{"formula": "Si3CGe2", "sg": "I-4m2", "xc": "r2SCAN-L", "computed band gap [eV]": 0.0}
{"formula": "WMo2AlN4", "sg": "P3m1", "xc": "MS1", "remark": "doubtful: it includes the strain energy of another functional's geometry", "formation energy [eV/atom]": -0.3}